First-principles data

Cs2PbSnIBr5 in Pmmm by vdW-DF-C09 (remark: doubtful: it includes the strain energy of another functional's geometry) -> formation energy per atom -1.61 eV/atom